{"compound": "Cl6 K1 Mn1 V1", "space_group": "P312, trigonal", "method": "r²SCAN+U+rVV10", "mean Bader basin volume V_Bader of K [Å^3]": 21.5, "mean Bader basin volume V_Bader of Mn [Å^3]": 11.2, "mean Bader basin volume V_Bader of V [Å^3]": 9.3, "mean Bader basin volume V_Bader of Cl [Å^3]": 31.5}
{"compound": "B2 Ga1 Pt9 Y3", "space_group": "P-3m1, trigonal", "method": "r2SCAN meta-GGA", "mean Bader basin volume V_Bader of Y [Å^3]": 14.3, "mean Bader basin volume V_Bader of Pt [Å^3]": 21.2, "mean Bader basin volume V_Bader of Ga [Å^3]": 12.0, "mean Bader basin volume V_Bader of B [Å^3]": 5.5}
{"compound": "Cl5 K4 Tl1", "space_group": "Immm, orthorhombic", "method": "r²SCAN+rVV10", "mean Bader basin volume V_Bader of K [Å^3]": 21.3, "mean Bader basin volume V_Bader of Tl [Å^3]": 32.4, "mean Bader basin volume V_Bader of Cl [Å^3]": 37.9}
{"compound": "Cr1 Mo2 Si1", "space_group": "P42/mmc, tetragonal", "method": "r2SCAN meta-GGA", "mean Bader basin volume V_Bader of Mo [Å^3]": 14.7, "mean Bader basin volume V_Bader of Cr [Å^3]": 11.3, "mean Bader basin volume V_Bader of Si [Å^3]": 15.0}
{"compound": "Pd1 Te2 Zr1", "space_group": "P21/c, monoclinic", "method": "r²SCAN+rVV10", "mean Bader basin volume V_Bader of Pd [Å^3]": 19.6, "mean Bader basin volume V_Bader of Zr [Å^3]": 14.6, "mean Bader basin volume V_Bader of Te [Å^3]": 36.9}
{"compound": "Ge1 Sc6 Se2 Te3", "space_group": "C2/m, monoclinic", "method": "r2SCAN meta-GGA", "mean Bader basin volume V_Bader of Sc [Å^3]": 12.1, "mean Bader basin volume V_Bader of Ge [Å^3]": 31.8, "mean Bader basin volume V_Bader of Te [Å^3]": 37.2, "mean Bader basin volume V_Bader of Se [Å^3]": 30.3}
{"compound": "Ca5Al6O14", "space_group": "Cmc21", "method": "r2SCAN meta-GGA", "mean Bader basin volume V_Bader of Ca [Å^3]": 12.1, "mean Bader basin volume V_Bader of Al [Å^3]": 3.5, "mean Bader basin volume V_Bader of O [Å^3]": 16.9}
{"compound": "Zr2Co2Zn3", "space_group": "C2/m", "method": "r2SCAN meta-GGA", "mean Bader basin volume V_Bader of Zr [Å^3]": 14.8, "mean Bader basin volume V_Bader of Co [Å^3]": 15.9, "mean Bader basin volume V_Bader of Zn [Å^3]": 15.5}
{"compound": "LiCoScF6", "space_group": "P-31c", "method": "r²SCAN+U", "mean Bader basin volume V_Bader of Li [Å^3]": 3.3, "mean Bader basin volume V_Bader of Co [Å^3]": 9.2, "mean Bader basin volume V_Bader of Sc [Å^3]": 8.1, "mean Bader basin volume V_Bader of F [Å^3]": 14.1}
{"compound": "Ga3 V12 Zn1", "space_group": "Pmmm, orthorhombic", "method": "r2SCAN meta-GGA", "mean Bader basin volume V_Bader of V [Å^3]": 12.3, "mean Bader basin volume V_Bader of Zn [Å^3]": 16.1, "mean Bader basin volume V_Bader of Ga [Å^3]": 17.1}
{"compound": "C22H23ClN2O3", "space_group": "P1, triclinic", "method": "r²SCAN+rVV10", "mean Bader basin volume V_Bader of C [Å^3]": 8.2, "mean Bader basin volume V_Bader of H [Å^3]": 6.4, "mean Bader basin volume V_Bader of O [Å^3]": 13.9, "mean Bader basin volume V_Bader of N [Å^3]": 18.0, "mean Bader basin volume V_Bader of Cl [Å^3]": 29.1}
{"compound": "norsethite BaMg(CO3)2", "space_group": "R-3c, rhombohedral", "method": "r2SCAN meta-GGA", "mean Bader basin volume V_Bader of Ba [Å^3]": 23.9, "mean Bader basin volume V_Bader of Mg [Å^3]": 4.6, "mean Bader basin volume V_Bader of C [Å^3]": 3.3, "mean Bader basin volume V_Bader of O [Å^3]": 14.5}